Simulation summary

clean β-Ga<sub>2</sub>O<sub>3</sub>(010) surface, surface Ga atom (bonded to 5 O, and to O of the adsorbate; 1.6 Å below the adsorbate-free surface's top heavy atom) beside intact adsorbed HCOOH, adsorbed at an areal density of 0.73/nm² / r²SCAN on r²SCAN+rVV10 geometries (remark: the surface is metastable, as it has a lower form; at best metastable, as a reacted form is lower; a bond of the surface opens) / Bader charge of Ga (ground state) 1.98 e / Bader charge of Ga (with the core hole, counting its charge) 2.37 e
GaN (F-43m) / r2SCAN / Bader charge of Ga (on the site beside 4 N) 1.61 e / Bader charge of N (on the site beside 4 Ga) -1.61 e